Relaxed structures from a DFT study of Ba on Al's site in InAl3P4 (P-43m)

They can include metastable forms and reference structures, such as a clean host or a free molecule. Learned potentials proposed many of the starting structures, and made any amorphous part.

A periodic cell (Al17BaIn6P24, atomic moments summing to 0.5 μB), relaxed in r2SCAN with forces of up to 0.42 eV/Å left:
48
Lattice="-5.5794 -5.5794 5.5794 -5.5794 5.5794 5.5794 -5.5794 0 -11.1589" pbc="T T T"
P -7.048 -1.418 -9.675
P -7.432 1.095 -6.669
Al -8.238 -2.756 -5.675
In -5.579 -0.072 -5.47
In -11.189 0.018 -5.538
Al -8.46 2.782 -5.504
P -9.749 1.473 -4.056
P -7.041 -1.505 -4.045
Ba -11.064 -3.412 -2.845
Al -2.794 -0.025 -2.782
Al -8.325 0.065 -2.756
Al -11.152 2.82 -2.789
P -12.558 1.459 -1.521
P -6.988 1.511 -1.452
P -9.695 4.166 -1.47
P -7.031 -4.141 -1.435
P -4.133 -1.457 -1.441
P -9.512 -1.323 -1.345
Al -8.31 -2.738 0.038
In -11.113 0.016 -0.029
In -5.602 -0.009 -0.003
Al -8.363 2.812 -0.002
P -14.735 0.938 0.942
P -9.657 -4.14 1.442
P -12.502 -1.552 1.395
P -4.135 1.428 1.446
P -7.015 -1.433 1.514
P -9.699 1.486 1.457
P -7.027 4.125 1.461
Al -11.088 -2.821 2.776
Al -5.633 -2.818 2.824
Al -13.751 -0.142 2.79
Al -2.937 -0.088 2.828
Al -8.367 0.037 2.797
Al -5.592 2.746 2.759
Al -11.144 2.758 2.827
P -7.086 -4.129 4.148
P -9.714 -1.43 4.088
P -7.037 1.48 4.141
P -4.103 4.055 4.051
P -4.215 -1.537 4.18
In -5.625 5.454 5.432
Al -8.429 -2.741 5.575
In -11.143 -0.012 5.594
Al -8.377 2.804 5.597
P -7.195 -1.346 6.955
P -9.749 1.501 7.045
Al -8.407 0.047 8.337

A periodic cell (Al17BaIn6P24, charge +2, atomic moments summing to 0.5 μB), relaxed in r2SCAN with forces of up to 0.15 eV/Å left:
48
Lattice="-5.5794 -5.5794 5.5794 -5.5794 5.5794 5.5794 -5.5794 0 -11.1589" pbc="T T T"
P -7.033 -1.446 -9.683
P -7.468 0.929 -6.491
In -11.118 -5.527 -5.5
Al -8.365 -2.819 -5.503
In -5.434 -0.118 -5.462
Al -8.539 2.76 -5.395
P -7.02 -1.5 -4.067
P -9.637 -4.099 -4.019
P -9.819 1.407 -3.981
Ba -12.198 -2.721 -2.768
Al -8.306 0 -2.767
Al -2.776 -0.017 -2.78
Al -5.62 2.759 -2.841
Al -11.234 2.807 -2.711
P -4.114 -1.457 -1.471
P -9.681 4.094 -1.471
P -7.017 -4.146 -1.444
P -15.261 -1.45 -1.44
P -9.557 -1.446 -1.405
P -12.653 1.44 -1.42
P -7.001 1.458 -1.437
Al -8.304 -2.818 0.025
In -11.159 -0.037 -0.011
In -5.54 -0.004 -0.003
Al -8.347 2.785 -0.011
P -12.637 -1.486 1.435
P -9.709 1.463 1.418
P -7.027 4.14 1.438
P -9.667 -4.114 1.48
P -7.045 -1.395 1.454
P -4.071 1.476 1.497
Al -5.711 -2.773 2.797
Al -2.919 -0.171 2.821
Al -13.917 -0.012 2.808
Al -8.38 0.043 2.755
Al -11.152 2.75 2.819
Al -5.58 2.842 2.766
P -9.786 -1.413 4.006
P -7.046 1.527 4.067
P -7.05 -4.145 4.163
P -4.212 -1.573 4.181
Al -8.534 -2.797 5.406
In -5.532 0.096 5.488
In -11.157 0 5.57
Al -8.362 2.83 5.568
P -7.594 -0.897 6.506
P -9.811 1.585 7.003
Al -8.562 0.211 8.393

A periodic cell (Al17BaIn6P24, charge +2, atomic moments summing to 0.5 μB), relaxed in r2SCAN with forces of up to 0.17 eV/Å left:
48
Lattice="-5.5794 -5.5794 5.5794 -5.5794 5.5794 5.5794 -5.5794 0 -11.1589" pbc="T T T"
P -7.031 -1.417 -9.655
P -7.422 1.009 -6.549
Al -8.242 -2.727 -5.585
In -11.107 0.15 -5.627
In -5.411 -0.05 -5.456
Al -8.464 2.814 -5.433
P -9.31 -4.431 -4.368
P -7.003 -1.426 -4.061
P -9.748 1.457 -4
Ba -11.719 -3.004 -3.119
Al -2.764 0.009 -2.756
Al -5.582 2.767 -2.815
Al -8.33 0.016 -2.7
Al -11.167 2.844 -2.734
P -15.219 -1.478 -1.487
P -9.632 -1.466 -1.461
P -7.005 -4.086 -1.428
P -4.107 -1.425 -1.446
P -12.568 1.456 -1.444
P -6.992 1.492 -1.422
P -9.652 4.134 -1.446
Al -8.336 -2.73 0.005
In -11.063 -0.018 -0.025
In -5.561 0.007 0.009
Al -8.326 2.812 0.024
P -12.543 -1.483 1.413
P -9.697 1.506 1.443
P -9.625 -4.08 1.496
P -7.048 -1.38 1.48
P -4.085 1.481 1.494
P -7.009 4.174 1.465
Al -5.689 -2.742 2.814
Al -2.936 -0.13 2.834
Al -8.377 0.074 2.774
Al -11.127 2.793 2.817
Al -5.578 2.832 2.762
Al -13.772 -0.08 2.866
P -9.786 -1.373 4.031
P -7.045 1.547 4.101
P -7.043 -4.099 4.192
P -4.218 -1.532 4.217
Al -8.558 -2.763 5.437
In -5.571 5.503 5.527
In -11.153 0.047 5.596
Al -8.368 2.85 5.595
P -7.564 -0.914 6.567
P -9.789 1.595 7.043
Al -8.503 0.205 8.419

A periodic cell (Al17BaIn6P24, charge +2, atomic moments summing to 0.5 μB), relaxed in r2SCAN with forces of up to 0.15 eV/Å left:
48
Lattice="-5.5794 -5.5794 5.5794 -5.5794 5.5794 5.5794 -5.5794 0 -11.1589" pbc="T T T"
P -9.641 4.024 -7.096
P -9.76 -1.536 -6.931
P -7.304 1.091 -6.679
Al -8.218 -2.78 -5.601
In -5.399 -0.054 -5.494
Al -8.418 2.777 -5.471
P -9.219 -4.583 -4.449
P -6.994 -1.447 -4.093
P -12.597 4.112 -4.082
P -9.717 1.422 -4.033
Ba -11.387 -2.992 -3.419
Al -5.542 2.708 -2.811
Al -11.132 2.803 -2.756
Al -8.317 -0.011 -2.708
Al -2.744 -0.027 -2.744
P -9.601 -1.488 -1.45
P -12.548 1.409 -1.464
P -9.633 4.093 -1.452
P -6.994 -4.123 -1.446
P -4.097 -1.468 -1.448
P -6.977 1.454 -1.427
Al -8.313 -2.768 0.004
In -11.053 -0.068 -0.03
In -5.565 -0.048 0
Al -8.318 2.768 0.021
P -12.497 -1.554 1.413
P -9.689 1.462 1.437
P -9.592 -4.132 1.489
P -7.033 -1.428 1.491
P -4.097 1.418 1.472
P -7.007 4.124 1.472
Al -5.575 2.758 2.745
Al -5.662 -2.765 2.839
Al -2.888 -0.125 2.822
Al -8.378 0.021 2.773
Al -11.11 2.763 2.799
Al -13.733 -0.146 2.859
P -9.773 -1.413 4.048
P -7.066 1.499 4.108
P -7.02 -4.133 4.214
Al -8.546 -2.799 5.469
In -5.549 5.41 5.495
In -11.151 0.008 5.601
In -5.557 0.107 5.551
Al -8.38 2.804 5.611
P -7.544 -1 6.651
P -9.797 1.552 7.057
Al -8.51 0.151 8.433

A periodic cell (Al17BaIn6P24, charge -1), relaxed in r2SCAN with forces of up to 0.17 eV/Å left:
48
Lattice="-5.5794 -5.5794 5.5794 -5.5794 5.5794 5.5794 -5.5794 0 -11.1589" pbc="T T T"
P -7.036 -1.441 -9.701
P -7.457 1.026 -6.647
Al -8.317 -2.824 -5.572
In -5.549 -0.079 -5.527
Al -8.485 2.739 -5.509
P -9.518 -4.282 -4.245
P -7.003 -1.5 -4.06
P -9.775 1.454 -4.031
Al -2.789 -0.01 -2.796
Al -8.259 0.083 -2.777
Al -11.195 2.803 -2.756
Al -5.579 -2.799 -2.724
Ba -11.433 -2.691 -2.63
P -12.604 1.44 -1.473
P -6.939 1.543 -1.474
P -9.68 4.129 -1.48
P -7.024 -4.155 -1.433
P -4.118 -1.444 -1.442
P -9.35 -1.185 -1.212
In -16.699 -0.024 -0.019
In -5.578 0.014 -0.001
In -11.101 0.066 0.036
Al -8.344 2.81 -0.026
Al -8.26 -2.754 0.056
P -9.659 -4.131 1.42
P -12.582 -1.501 1.372
P -7.023 4.156 1.421
P -6.994 -1.407 1.525
P -9.681 1.538 1.49
P -4.106 1.455 1.451
Al -11.124 -2.772 2.696
Al -13.874 -0.047 2.744
Al -5.565 2.824 2.733
Al -5.655 -2.79 2.849
Al -2.897 -0.109 2.81
Al -8.352 0.058 2.792
P -9.737 -1.433 4.012
P -7.072 -4.157 4.148
P -7.007 1.541 4.077
P -4.185 -1.555 4.166
Al -8.464 -2.76 5.486
In -5.556 0.063 5.518
In -11.112 -0.002 5.561
Al -8.359 2.807 5.584
P -7.419 -1.096 6.662
P -9.794 1.563 7.032
Al -8.47 0.107 8.316
P -9.679 -1.474 9.656

A periodic cell (Al17BaIn6P24, charge +3), relaxed in HSE06:
48
Lattice="-5.5794 -5.5794 5.5794 -5.5794 5.5794 5.5794 -5.5794 0 -11.1589" pbc="T T T"
Al -8.378 -0.028 -8.359
P -7.093 1.423 -7.091
P -9.711 -1.505 -7.013
Al -8.224 -2.839 -5.693
In -5.707 -0.045 -5.632
Al -8.386 2.654 -5.604
P -9.357 -4.566 -4.529
P -7.131 -1.48 -4.068
P -4.21 1.287 -4.088
P -9.684 1.359 -4.049
Ba -10.518 -2.385 -2.791
Al -2.842 -0.111 -2.779
Al -11.122 2.765 -2.824
Al -5.656 -2.728 -2.718
Al -8.131 0.17 -2.688
P -12.511 1.361 -1.531
P -9.75 4.101 -1.451
P -4.161 -1.486 -1.387
P -6.914 1.662 -1.425
P -8.953 -1.025 -0.661
In -5.538 0.092 -0.054
Al -8.4 2.836 0.018
Al -8.319 -3.173 0.114
In -11.151 0.086 0.166
P -7.489 -1.134 1.016
P -12.572 -1.578 1.362
P -4.141 1.428 1.498
P -9.777 1.629 1.53
P -7.047 4.095 1.481
Al -11.078 -2.751 2.725
Al -13.871 -0.218 2.778
Al -8.486 0.139 2.794
Al -5.597 2.77 2.783
Al -5.409 -3.074 3.009
P -7.141 -4.152 4.101
P -9.694 -1.419 4.063
P -12.631 1.345 4.064
P -7.051 1.457 4.128
P -4.148 4.052 4.149
Al -8.514 -2.844 5.522
In -5.548 0.036 5.538
In -5.734 5.459 5.524
In -11.2 -0.098 5.561
Al -8.389 2.768 5.605
P -7.362 -1.24 6.779
P -9.758 1.402 6.989
P -7.08 4.061 7.073
Al -8.48 0.006 8.437

A periodic cell (Al17BaIn6P24, charge +2, net moment 1 μB), relaxed in HSE06:
48
Lattice="-5.5794 -5.5794 5.5794 -5.5794 5.5794 5.5794 -5.5794 0 -11.1589" pbc="T T T"
P -9.688 -1.551 -7.026
P -7.146 1.319 -7.021
P -9.709 4.041 -7.022
Al -8.328 -2.938 -5.568
In -5.668 -0.102 -5.628
Al -8.409 2.624 -5.585
In -11.141 5.514 -5.56
P -9.632 -4.251 -4.185
P -7.096 -1.507 -4.081
P -4.176 1.283 -4.113
P -12.602 4.061 -4.125
P -9.709 1.329 -4.023
Al -2.804 -0.117 -2.799
Al -11.148 2.743 -2.792
Al -5.635 -2.737 -2.714
Al -8.123 0.108 -2.705
Ba -10.945 -2.101 -2.552
P -12.544 1.354 -1.485
P -6.898 1.626 -1.46
P -9.716 4.089 -1.484
P -4.126 -1.49 -1.403
P -8.929 -1.034 -0.646
In -5.511 0.084 -0.071
Al -8.305 -3.195 0.049
Al -8.367 2.828 -0.023
In -11.148 0.119 0.219
P -7.443 -1.164 1.009
P -12.603 -1.56 1.353
P -7.014 4.087 1.447
P -4.104 1.41 1.478
P -9.724 1.638 1.535
Al -11.094 -2.761 2.673
Al -13.948 -0.121 2.694
Al -2.785 -0.089 2.779
Al -8.444 0.117 2.777
Al -5.557 2.775 2.756
Al -5.425 -3.07 2.985
P -9.681 -1.454 4.015
P -12.583 1.307 4.048
P -7.088 -4.209 4.109
P -7.01 1.456 4.093
Al -8.492 -2.883 5.47
In -11.154 -0.111 5.533
In -5.51 0.018 5.491
Al -8.338 2.77 5.582
P -7.456 -1.139 6.64
P -9.748 1.425 6.963
Al -8.497 0.024 8.428

A periodic cell (Al17BaIn6P24, charge +1), relaxed in HSE06:
48
Lattice="-5.5794 -5.5794 5.5794 -5.5794 5.5794 5.5794 -5.5794 0 -11.1589" pbc="T T T"
P -9.67 4.088 -7.063
P -9.737 -1.595 -6.985
P -7.486 0.942 -6.581
Al -8.334 -2.874 -5.528
In -5.434 -0.112 -5.519
Al -8.51 2.776 -5.443
P -9.639 -4.176 -4.115
P -7.014 -1.478 -4.103
P -12.587 4.11 -4.141
P -9.765 1.404 -4.016
Al -5.554 -2.783 -2.753
Al -8.247 0.048 -2.75
Al -2.77 -0.027 -2.809
Al -11.2 2.786 -2.75
Ba -11.685 -2.568 -2.571
P -7.017 -4.137 -1.479
P -4.101 -1.444 -1.453
P -6.925 1.517 -1.463
P -9.652 4.094 -1.51
P -12.596 1.411 -1.448
P -9.418 -1.285 -1.291
Al -8.256 -2.775 0.027
In -16.668 -0.001 0.02
In -11.057 0.046 0.037
In -5.557 -0.004 -0.007
Al -8.324 2.791 -0.031
P -9.637 -4.12 1.431
P -12.569 -1.485 1.377
P -7.005 4.129 1.424
P -6.986 -1.418 1.497
P -4.081 1.445 1.47
P -9.667 1.531 1.475
Al -11.126 -2.785 2.71
Al -13.896 -0.02 2.73
Al -5.562 2.804 2.744
Al -5.646 -2.798 2.818
Al -2.905 -0.18 2.755
Al -8.345 0.041 2.761
P -9.729 -1.418 4.016
P -7.029 -4.184 4.132
P -7.014 1.501 4.09
Al -8.494 -2.855 5.42
In -11.15 -0.005 5.537
In -5.5 0.056 5.487
Al -8.354 2.805 5.568
P -7.533 -1.012 6.545
P -9.785 1.538 6.995
Al -8.518 0.149 8.383

A periodic cell (Al17BaIn6P24, net moment 1 μB), relaxed in HSE06:
48
Lattice="-5.5794 -5.5794 5.5794 -5.5794 5.5794 5.5794 -5.5794 0 -11.1589" pbc="T T T"
P -7.44 0.948 -6.548
In -11.056 0.106 -5.68
Al -8.325 -2.851 -5.519
In -5.464 -0.123 -5.472
Al -8.464 2.75 -5.45
P -9.6 -4.196 -4.126
P -12.575 4.135 -4.129
P -7.001 -1.511 -4.049
P -9.754 1.432 -4.001
Ba -11.862 -2.72 -2.783
Al -2.762 -0.016 -2.793
Al -8.293 0.001 -2.728
Al -11.189 2.798 -2.736
P -15.211 -1.488 -1.496
P -4.093 -1.455 -1.453
P -9.656 4.106 -1.476
P -7.017 -4.149 -1.441
P -9.556 -1.404 -1.396
P -12.593 1.435 -1.435
P -6.953 1.483 -1.447
Al -8.309 -2.758 0.004
In -16.631 -0.012 0.005
In -11.062 0.001 0
In -5.528 0.002 0.003
Al -8.328 2.791 -0.013
P -12.571 -1.483 1.402
P -6.997 4.144 1.425
P -9.639 -4.123 1.45
P -7.01 -1.408 1.472
P -9.681 1.502 1.463
P -4.048 1.46 1.47
Al -11.149 -2.807 2.718
Al -5.54 2.826 2.733
Al -5.665 -2.78 2.814
Al -2.872 -0.153 2.813
Al -13.886 -0.027 2.757
Al -8.341 0.051 2.769
Al -11.141 2.76 2.842
P -9.745 -1.424 4.007
P -6.992 1.536 4.063
P -7.023 -4.169 4.153
P -4.167 -1.579 4.167
Al -8.472 -2.787 5.43
In -11.122 0.005 5.558
Al -8.331 2.813 5.574
P -7.516 -0.919 6.5
P -9.779 1.567 7.015
Al -8.48 0.164 8.361

A periodic cell (Al17BaIn6P24, charge -1), relaxed in HSE06:
48
Lattice="-5.5794 -5.5794 5.5794 -5.5794 5.5794 5.5794 -5.5794 0 -11.1589" pbc="T T T"
P -7.032 -1.448 -9.685
P -9.76 -1.564 -6.965
P -7.376 1.085 -6.706
In -11.112 5.549 -5.577
Al -8.313 -2.849 -5.549
In -5.544 -0.083 -5.523
Al -8.475 2.719 -5.511
P -9.539 -4.273 -4.2
P -7.009 -1.5 -4.055
P -9.765 1.435 -4.022
Al -2.784 -0.016 -2.786
Al -11.188 2.794 -2.75
Al -5.577 -2.793 -2.721
Ba -11.48 -2.573 -2.737
Al -8.262 0.061 -2.747
P -12.594 1.426 -1.462
P -6.94 1.529 -1.456
P -9.678 4.116 -1.468
P -7.02 -4.154 -1.434
P -4.115 -1.446 -1.426
P -9.381 -1.235 -1.216
In -5.574 0.008 0.017
Al -8.344 2.803 -0.012
Al -8.263 -2.774 0.068
In -11.096 0.048 0.051
P -9.661 -4.143 1.436
P -12.59 -1.51 1.378
P -7.016 4.155 1.424
P -7.003 -1.409 1.533
P -4.104 1.447 1.47
P -9.686 1.53 1.499
Al -11.138 -2.784 2.7
Al -5.568 2.825 2.737
Al -13.873 -0.057 2.759
Al -2.89 -0.116 2.836
Al -8.357 0.053 2.805
Al -5.662 -2.781 2.866
P -9.755 -1.44 4.012
P -7.011 1.548 4.08
P -4.103 4.098 4.088
P -7.066 -4.165 4.167
Al -8.483 -2.774 5.484
In -5.553 0.077 5.512
In -11.106 0.002 5.568
Al -8.359 2.801 5.602
P -7.511 -1.007 6.579
P -9.809 1.571 7.05
Al -8.487 0.118 8.336

A periodic cell (Al17BaIn6P24, net moment 1 μB), relaxed in HSE06 with forces of up to 0.25 eV/Å left:
48
Lattice="-5.5794 -5.5794 5.5794 -5.5794 5.5794 5.5794 -5.5794 0 -11.1589" pbc="T T T"
P -7.537 0.952 -6.638
Al -8.358 -2.854 -5.593
In -5.534 -0.143 -5.534
Al -8.533 2.78 -5.529
P -9.603 -4.229 -4.21
P -7.039 -1.515 -4.093
P -9.786 1.432 -4.084
Al -2.791 -0.009 -2.842
Al -8.229 0.133 -2.85
Al -11.199 2.799 -2.792
Al -5.561 -2.779 -2.747
Ba -11.229 -2.74 -2.178
P -7.021 -4.155 -1.497
P -4.117 -1.427 -1.465
P -12.619 1.443 -1.509
P -6.922 1.562 -1.507
P -9.673 4.117 -1.527
P -9.225 -1.021 -1.126
Al -8.335 2.813 -0.051
Al -8.212 -2.774 0.035
In -5.581 0.022 -0.033
In -11.134 0.134 0.037
P -12.556 -1.511 1.336
P -9.676 -4.118 1.364
P -4.123 1.457 1.424
P -7.017 4.138 1.409
P -6.965 -1.424 1.5
P -9.667 1.544 1.475
Al -11.084 -2.749 2.7
Al -2.952 -0.149 2.727
Al -13.889 -0.041 2.68
Al -5.581 2.791 2.741
Al -5.619 -2.829 2.817
Al -8.335 0.046 2.764
P -9.688 -1.42 4.031
P -7.08 -4.158 4.106
P -7.016 1.496 4.095
P -4.195 -1.562 4.159
Al -8.414 -2.768 5.509
In -11.125 -0.01 5.536
In -5.62 -0.019 5.548
Al -8.367 2.799 5.555
P -7.212 -1.359 6.887
P -9.755 1.509 7
P -7.041 4.127 7.007
Al -8.426 0.038 8.278
P -9.71 -1.463 9.641
In -11.146 -0.001 11.125

A periodic cell (Al17BaIn6P24, charge +1), relaxed in HSE06:
48
Lattice="-5.5794 -5.5794 5.5794 -5.5794 5.5794 5.5794 -5.5794 0 -11.1589" pbc="T T T"
P -9.724 -1.576 -6.989
P -7.42 0.918 -6.51
In -11.038 0.116 -5.695
Al -8.34 -2.865 -5.494
In -5.41 -0.146 -5.442
Al -8.458 2.774 -5.411
P -9.654 -4.153 -4.078
P -12.554 4.13 -4.141
P -7.021 -1.503 -4.048
P -9.744 1.416 -3.998
Ba -12.071 -2.758 -2.796
Al -2.744 -0.009 -2.792
Al -5.573 2.763 -2.843
Al -8.316 -0.025 -2.698
Al -11.185 2.803 -2.731
P -7.018 -4.131 -1.451
P -15.187 -1.491 -1.491
P -9.641 -1.466 -1.457
P -4.083 -1.445 -1.462
P -9.643 4.1 -1.48
P -12.588 1.441 -1.421
P -6.959 1.466 -1.439
Al -8.335 -2.746 -0.026
In -16.605 0 0.015
In -11.05 -0.014 -0.011
In -5.516 0 0.001
Al -8.317 2.786 -0.009
P -12.561 -1.466 1.426
P -7.014 -1.41 1.447
P -6.987 4.141 1.431
P -9.629 -4.109 1.463
P -9.68 1.498 1.451
P -4.023 1.466 1.475
Al -8.338 0.051 2.748
Al -5.526 2.828 2.737
Al -5.659 -2.771 2.79
Al -2.862 -0.177 2.789
Al -13.9 -0.002 2.757
Al -11.129 2.766 2.832
P -9.734 -1.407 4.016
P -6.992 -4.164 4.149
P -6.996 1.532 4.056
Al -8.466 -2.804 5.403
In -11.138 0.016 5.553
Al -8.324 2.826 5.561
P -7.503 -0.904 6.492
P -9.757 1.566 7
Al -8.479 0.192 8.384

A periodic cell (Al17BaIn6P24, charge +1), relaxed in HSE06:
48
Lattice="-5.5794 -5.5794 5.5794 -5.5794 5.5794 5.5794 -5.5794 0 -11.1589" pbc="T T T"
P -9.743 -1.582 -6.986
P -7.466 0.905 -6.5
In -11.049 0.108 -5.686
Al -8.326 -2.86 -5.516
In -5.407 -0.129 -5.458
Al -8.479 2.785 -5.41
P -9.611 -4.187 -4.114
P -7.015 -1.484 -4.071
P -12.561 4.129 -4.137
P -9.752 1.417 -3.998
Ba -11.907 -2.748 -2.78
Al -2.747 -0.015 -2.792
Al -5.573 2.766 -2.847
Al -8.299 -0.005 -2.708
Al -11.186 2.802 -2.732
P -7.015 -4.129 -1.451
P -15.204 -1.494 -1.494
P -4.087 -1.448 -1.463
P -9.642 4.102 -1.48
P -9.584 -1.424 -1.409
P -12.589 1.437 -1.432
P -6.954 1.475 -1.435
Al -8.311 -2.753 -0.002
In -16.622 -0.006 0.006
In -11.06 -0.002 -0.001
In -5.519 -0.003 -0.001
Al -8.319 2.786 -0.008
P -12.564 -1.474 1.415
P -6.989 4.142 1.428
P -9.627 -4.112 1.464
P -7.009 -1.4 1.462
P -9.683 1.503 1.455
P -4.037 1.461 1.473
Al -5.538 2.821 2.735
Al -5.662 -2.775 2.794
Al -2.885 -0.185 2.781
Al -13.882 -0.015 2.762
Al -8.346 0.052 2.754
Al -11.136 2.774 2.827
P -9.744 -1.411 4.012
P -7.003 -4.166 4.145
P -7 1.524 4.068
Al -8.483 -2.815 5.399
In -11.14 0.013 5.551
Al -8.33 2.824 5.563
P -7.539 -0.91 6.491
P -9.771 1.566 6.996
Al -8.497 0.191 8.389

A periodic cell (Al17BaIn6P24, charge +3), relaxed in DD-RSH-CAM:
48
Lattice="-5.5794 -5.5794 5.5794 -5.5794 5.5794 5.5794 -5.5794 0 -11.1589" pbc="T T T"
P -7.095 1.431 -7.099
P -9.707 -1.508 -7.014
P -9.725 4.052 -7.009
Al -8.222 -2.84 -5.693
In -5.71 -0.044 -5.633
Al -8.388 2.652 -5.604
P -9.353 -4.566 -4.53
P -7.135 -1.481 -4.064
P -4.209 1.286 -4.086
P -9.682 1.36 -4.046
Ba -10.508 -2.383 -2.791
Al -2.842 -0.113 -2.779
Al -11.12 2.765 -2.825
Al -5.657 -2.728 -2.718
Al -8.13 0.171 -2.686
P -12.513 1.363 -1.536
P -9.749 4.1 -1.453
P -4.159 -1.489 -1.388
P -6.915 1.665 -1.425
P -8.948 -1.025 -0.66
In -5.538 0.091 -0.051
Al -8.401 2.837 0.017
Al -8.321 -3.174 0.113
In -11.154 0.085 0.164
P -7.492 -1.139 1.02
P -12.575 -1.583 1.362
P -4.138 1.432 1.502
P -9.776 1.63 1.531
P -7.05 4.092 1.484
Al -11.077 -2.751 2.724
Al -13.87 -0.219 2.776
Al -2.799 -0.029 2.801
Al -8.486 0.139 2.793
Al -5.597 2.772 2.785
Al -5.41 -3.071 3.007
P -7.146 -4.145 4.095
P -9.69 -1.422 4.059
P -12.634 1.347 4.061
P -7.053 1.459 4.127
Al -8.513 -2.842 5.523
In -5.548 0.033 5.54
In -5.739 5.464 5.524
In -11.2 -0.099 5.559
Al -8.388 2.768 5.606
P -7.362 -1.246 6.788
P -9.757 1.404 6.989
P -7.082 4.059 7.077
Al -8.481 0.006 8.437

A periodic cell (Al17BaIn6P24, charge +2, net moment 1 μB), relaxed in DD-RSH-CAM:
48
Lattice="-5.5794 -5.5794 5.5794 -5.5794 5.5794 5.5794 -5.5794 0 -11.1589" pbc="T T T"
P -9.683 -1.555 -7.028
P -7.147 1.325 -7.029
P -9.708 4.04 -7.023
Al -8.328 -2.939 -5.567
In -5.67 -0.102 -5.63
Al -8.41 2.623 -5.587
In -11.143 5.517 -5.561
P -9.632 -4.247 -4.179
P -7.099 -1.509 -4.078
P -4.176 1.282 -4.111
P -12.604 4.059 -4.123
P -9.707 1.331 -4.02
Al -2.804 -0.117 -2.799
Al -11.148 2.742 -2.793
Al -5.636 -2.737 -2.714
Al -8.122 0.108 -2.702
Ba -10.941 -2.094 -2.551
P -12.546 1.356 -1.487
P -6.899 1.629 -1.46
P -9.714 4.086 -1.487
P -4.123 -1.493 -1.404
P -8.925 -1.034 -0.645
In -5.51 0.083 -0.068
Al -8.307 -3.197 0.047
Al -8.367 2.828 -0.023
In -11.15 0.119 0.219
P -7.445 -1.169 1.013
P -12.606 -1.565 1.354
P -7.017 4.084 1.45
P -4.101 1.413 1.482
P -9.721 1.641 1.537
Al -11.094 -2.761 2.672
Al -13.948 -0.122 2.693
Al -2.785 -0.09 2.779
Al -8.444 0.116 2.777
Al -5.557 2.775 2.756
Al -5.426 -3.067 2.983
P -9.678 -1.457 4.011
P -12.585 1.307 4.044
P -7.091 -4.204 4.105
P -7.012 1.458 4.091
Al -8.492 -2.882 5.471
In -11.153 -0.112 5.532
In -5.508 0.016 5.492
Al -8.338 2.769 5.582
P -7.459 -1.141 6.643
P -9.746 1.426 6.964
Al -8.498 0.024 8.428

A periodic cell (Al17BaIn6P24, charge +1), relaxed in DD-RSH-CAM:
48
Lattice="-5.5794 -5.5794 5.5794 -5.5794 5.5794 5.5794 -5.5794 0 -11.1589" pbc="T T T"
P -9.668 4.086 -7.066
P -9.732 -1.602 -6.989
P -7.492 0.944 -6.583
Al -8.335 -2.876 -5.526
In -5.434 -0.11 -5.524
Al -8.513 2.775 -5.445
P -9.641 -4.166 -4.104
P -7.015 -1.479 -4.102
P -12.588 4.11 -4.14
P -9.764 1.406 -4.012
Al -5.555 -2.782 -2.753
Al -2.77 -0.028 -2.809
Al -8.244 0.05 -2.754
Al -11.201 2.786 -2.75
Ba -11.687 -2.558 -2.562
P -7.018 -4.137 -1.482
P -4.098 -1.448 -1.455
P -6.926 1.519 -1.466
P -9.649 4.09 -1.516
P -12.599 1.412 -1.449
P -9.411 -1.284 -1.292
Al -8.254 -2.779 0.027
In -16.664 0.001 0.022
In -11.059 0.047 0.038
In -5.557 -0.005 -0.007
Al -8.324 2.791 -0.033
P -9.635 -4.118 1.432
P -12.572 -1.487 1.378
P -7.008 4.126 1.426
P -6.989 -1.42 1.499
P -4.08 1.446 1.472
P -9.665 1.534 1.477
Al -11.126 -2.785 2.707
Al -13.896 -0.02 2.728
Al -5.562 2.803 2.745
Al -5.649 -2.798 2.82
Al -2.905 -0.18 2.755
Al -8.345 0.042 2.761
P -9.725 -1.422 4.01
P -7.032 -4.184 4.131
P -7.016 1.501 4.091
Al -8.494 -2.855 5.42
In -11.146 -0.008 5.537
In -5.496 0.051 5.487
Al -8.352 2.805 5.569
P -7.537 -1.013 6.546
P -9.784 1.542 6.998
Al -8.52 0.149 8.382

A periodic cell (Al17BaIn6P24, net moment 1 μB), relaxed in DD-RSH-CAM:
48
Lattice="-5.5794 -5.5794 5.5794 -5.5794 5.5794 5.5794 -5.5794 0 -11.1589" pbc="T T T"
P -9.742 -1.585 -6.994
P -7.449 0.944 -6.543
In -11.052 0.104 -5.679
Al -8.325 -2.852 -5.517
In -5.46 -0.123 -5.473
Al -8.467 2.751 -5.449
P -9.601 -4.189 -4.117
P -12.575 4.133 -4.128
P -7.002 -1.511 -4.047
P -9.751 1.435 -3.996
Ba -11.874 -2.72 -2.782
Al -2.761 -0.016 -2.793
Al -8.292 0.001 -2.727
Al -11.191 2.798 -2.735
P -15.208 -1.491 -1.499
P -4.09 -1.458 -1.456
P -9.652 4.103 -1.481
P -7.018 -4.147 -1.442
P -9.556 -1.413 -1.405
P -12.595 1.436 -1.435
P -6.955 1.485 -1.449
Al -8.308 -2.757 0.003
In -16.628 -0.011 0.006
In -11.059 -0.001 -0.002
In -5.526 0.002 0.003
Al -8.327 2.791 -0.014
P -12.573 -1.484 1.402
P -6.999 4.143 1.427
P -9.636 -4.12 1.452
P -7.013 -1.409 1.474
P -9.679 1.504 1.465
P -4.045 1.463 1.472
Al -11.15 -2.807 2.717
Al -5.541 2.827 2.733
Al -5.667 -2.78 2.814
Al -2.873 -0.154 2.812
Al -13.885 -0.026 2.756
Al -8.341 0.052 2.769
Al -11.142 2.761 2.842
P -9.743 -1.427 4.002
P -6.992 1.537 4.062
P -7.025 -4.168 4.152
Al -8.472 -2.787 5.429
In -11.118 0.005 5.558
Al -8.33 2.813 5.575
P -7.523 -0.915 6.496
P -9.777 1.572 7.018
Al -8.48 0.165 8.361
